Calculations on the reaction MoO2I* → MoOI* + O* on Mo(110) with rev-vdW-DF2 (remark: this method puts whole depositions too far uphill; a bond is so stretched that an adsorbate may be little more than its pieces) yield a reaction energy with each species adsorbed separately of -0.40 eV.